{"compound": "antiparallel bilayer HfS₂ with AbC AcB stacking", "system": "ε_biaxial = +2%, registry given bottom first, anions in caps", "method": "rev-vdW-DF2", "remark": "not checked against measurements", "VB edge position relative to E_vac on the upper side [eV]": -6.616, "conduction-band minimum (CBM) measured from the upper-surface vacuum level [eV]": -5.268}
{"compound": "amorphous SiO₂ with an areal OH density of 4.1 groups/nm²", "system": "reaction O-SiH2I* + H2O → O-SiH2(OH)* + HI (co-reactant's ligand exchange; following O-H* + SiH2I2 → O-SiH2I* + HI; the grafted Si is bonded to one O of the surface), 1.45 nm² surface cell", "method": "rev-vdW-DF2//r²SCAN+rVV10", "remark": "r2SCAN+rVV10 missed its lab check on barriers; one patch of a glass that a learned potential made", "Ea from the adsorbed state [eV]": 0.67, "apparent activation energy (TS relative to the separated reactants) [eV]": 0.16, "reverse barrier from the adsorbed products [eV]": 0.82}